Calculated properties

At the RPBE//r2SCAN+rVV10 level, the reaction SiH2(g) + CH3* → CH2(SiH3)* (insertion in a surface bond) at a surface Si atom at a step's edge on otherwise H-terminated 4H-SiC(000-1) with bilayer steps (H bonded to a neighbouring Si, A = 2.62 nm² per cell) (remark: not checked against measurements; a structure isn't fully relaxed) shows an adsorption energy before reaction (negative if bound) of -0.14 eV and a reaction energy (from the separated reactants to the product) of -2.02 eV.

At the transition-state theory on optB88-vdW//r2SCAN+rVV10 level, RuO4 adsorbed on a full inhibitor layer of benzotriazole (bound by benzotriazole → C6H5N3*; 1.9 per nm²), less one molecule per cell, on bare Ru(0001) (1.57 nm² cell) (remark: not checked against measurements; its electronic state is in doubt; with estimated vibrations) shows a Arrhenius activation energy of molecular desorption (250 °C) of 3.99 eV, a log10 of the rate constant of molecular desorption in s⁻¹ (150 °C) of -29.8, a log10 of the rate constant of molecular desorption in s⁻¹ (250 °C) of -20.7 and a log10 of the rate constant of molecular desorption in s⁻¹ (350 °C) of -14.5.

According to scalar-relativistic PBE0, a neutral P atom interacting with a neutral S atom in vacuum (pair energy minus the sum of the isolated-atom energies, lowest state found) (remark: not checked against measurements) has an interaction energy (0.125 Å apart) of 11994.1 eV, an interaction energy (0.15 Å apart) of 8763.5 eV, an interaction energy (0.2 Å apart) of 5070.9 eV, an interaction energy (0.25 Å apart) of 3186.9 eV, an interaction energy (0.3 Å apart) of 2155.1 eV and an interaction energy (0.35 Å apart) of 1557.5 eV.

At the RPBE level, interfacial Sn in the Rh(111)/Al2O3(0001) coincidence interface (alpha polymorph of Al2O3, Al-terminated) (area per solute 0.75 nm², supercell with 3:1 surface cells, rotation angle 30°, in-plane strains in Al2O3 of -2.2% and -2.2%) (remark: not checked against measurements; an idealized interface, with no sites tried inside the Al2O3; the cell's two interfaces act on each other across the thin layer; a lower structure may exist; a lower, rearranged form isn't counted) shows a segregation energy from a substitutional site in bulk Rh (negative if bound) (most stable site) of -0.21 eV.